formula  space group  system  functional  remark  result  measured
alpha-BiFeO<sub>3</sub>  -  -  N12  -  largest spin moment on one atom 3.506 μB  ordered moment = 3.75 μB (R3c, for Fe)
GeO<sub>4</sub>Sr<sub>2</sub>  P2<sub>1</sub>/c, #14  Bi<sub>Sr</sub> (8-fold site), 1 of 8 replaced  GAM  doubtful: differences from other cells or methods may come from unequal k-meshes, smearings or other settings  largest spin moment on one atom 0.408 μB  -
F<sub>6</sub>NiRh  R-3, #148  -  DFT (r2SCAN)  -  largest spin moment on one atom 1.806 μB  -
F<sub>6</sub>ReZn  R-3, #148  -  DFT (r2SCAN)  -  largest spin moment on one atom 1.787 μB  -
AgFe<sub>2</sub>S<sub>3</sub>  P2<sub>1</sub>/c, #14  (010) slab, t<sub>film</sub> = 9.2 Å  HISS  -  largest spin moment on one atom 3.316 μB  -
MnO<sub>8</sub>Pt<sub>3</sub>  R-3m, #166  two-dimensional (2D) nanosheet, 2-layer slab  rVV10  not the ground state  largest spin moment on one atom 2.813 μB  -
LuF3  Pm-3m  neutral Lu interstitial, 32-atom cell  N12  doubtful: the result may have an error that comes from the set-up or the analysis  largest spin moment on one atom 0.182 μB  -
MoGaO4  I41md  (110) surface, 6.9 Å film  HSE03  -  largest spin moment on one atom 0.802 μB  -
YMnC2  P63/mmc  (11-20) surface, 8.4 Å film  hybrid DFT (HSE06)  doubtful: the result may have an error that comes from the set-up or the analysis  largest spin moment on one atom 3.097 μB  -
β-O<sub>7</sub>Si<sub>2</sub>Y<sub>2</sub>  C2/m, #12  Mo<sub>Y</sub>, 1 of 6 replaced  hybrid DFT (HSE06)  doubtful: two programs disagree under PBEsol  largest spin moment on one atom 2.011 μB  -
Ag<sub>2</sub>Cu<sub>3</sub>F<sub>8</sub>  C2/m, #12  -  PBEsol+U  -  largest spin moment on one atom 0.758 μB  -
CeLi<sub>3</sub>Sb<sub>2</sub>  P-3m1, #164  (10-10) slab, t<sub>film</sub> = 7.9 Å  PBEsol+SOC  -  largest spin moment on one atom 0.781 μB; largest orbital moment on one atom, in size 0.850 μB  -
MnNaO<sub>6</sub>Si<sub>2</sub>  C2/c, #15  -  DFT (r2SCAN)  -  largest spin moment on one atom 3.447 μB  -
orthorhombic Ba1 Ni1 O5 Y2  Immm, no. 71  (100) facet, 7.5 Å film  DFT (r2SCAN)  not the ground state  largest spin moment on one atom 1.626 μB  -
CoIn<sub>4</sub>NiSc<sub>6</sub>  I4/mmm, #139  -  DFT-PBEsol  doubtful  largest spin moment on one atom 0.255 μB  -
BaF<sub>6</sub>Os  R-3m, #166  (11-20) slab, t<sub>film</sub> = 11.3 Å  r2SCAN+rVV10  -  largest spin moment on one atom 1.183 μB  -
BaF<sub>6</sub>Rh  R-3m, #166  -  hybrid DFT (HSE06)  -  largest spin moment on one atom 0.752 μB  -
CFKMnO<sub>3</sub>  P-6c2, #188  -  r2SCAN+rVV10  not the ground state  largest spin moment on one atom 4.357 μB  -
Fe<sub>3</sub>MnNiPd  Pm, #6  -  HSE12s  doubtful: a reported test of magnetic order or of stability may not show what is said of it  largest spin moment on one atom 4.142 μB  -
FeNiSn<sub>2</sub>V<sub>2</sub>  I-42d, #122  (110) slab, t<sub>film</sub> = 8.1 Å  DFT-PBEsol  doubtful  largest spin moment on one atom 1.385 μB  -
LaIrSbO6  P312  (11-20) surface, 10.6 Å film  HSEsol  -  largest spin moment on one atom 0.712 μB  -
Co<sub>2</sub>NiRb<sub>2</sub>S<sub>4</sub>  Fmmm, #69  -  r2SCAN+rVV10  -  largest spin moment on one atom 1.036 μB  -
GeMg<sub>2</sub>O<sub>4</sub>  Imma, #74  Nb<sub>Ge</sub>, 1 of 4 replaced  DFT (r2SCAN)  doubtful: differences from other cells or methods may come from unequal k-meshes, smearings or other settings  largest spin moment on one atom 0.518 μB  -
AgO<sub>8</sub>P<sub>2</sub>Rh  P-1, #2  -  HISS  -  largest spin moment on one atom 0.660 μB  -
NiSeO3  Pnma  (100) surface, 8.8 Å film  hybrid DFT (HSE06)  not the ground state  largest spin moment on one atom 1.778 μB  -
Co<sub>4</sub>FeZr  F-43m, #216  -  DFT (r2SCAN)  -  largest spin moment on one atom 3.106 μB  -
Al<sub>2</sub>MnV  F-43m, #216  (110) slab, t<sub>film</sub> = 12.4 Å  DFT (r2SCAN)  doubtful  largest spin moment on one atom 3.380 μB  -
NbO<sub>8</sub>TiV<sub>2</sub>  Pm, #6  -  hybrid DFT (HSE06)  -  largest spin moment on one atom 1.260 μB  -
rhombohedral KNbO3  R3m  Mn substituting for Nb, 1 in 7  DFT (r2SCAN)  -  largest spin moment on one atom 2.734 μB  -
Ba<sub>2</sub>N<sub>2</sub>Ni  I4/mmm, #139  (001) slab, t<sub>film</sub> = 12.6 Å  DFT-PBEsol  -  largest spin moment on one atom 0.935 μB  -
Ba2AlTaO6  Fm-3m  Ir substituting for Ta, 1 in 4  DFT-PBEsol  doubtful: differences from other cells or methods may come from unequal k-meshes, smearings or other settings  largest spin moment on one atom 0.843 μB  -
Cl<sub>3</sub>KMn  P4/mbm, #127  (100) slab, t<sub>film</sub> = 6.9 Å  DFT-PBEsol  not the ground state  largest spin moment on one atom 4.388 μB  -